Computed values

rutile TiO2, (100) plane strained biaxially by +1.5% by PET-MAD-S 1.6 (machine-learned potential) → lowest zone-center optical phonon frequency (negative if imaginary) -159.5 cm-1
ordered Hg0.5Cd0.5Te (F-43m, no. 216) by rev-vdW-DF2 → relative energy vs. P-4m2 ordering -0.861 meV/atom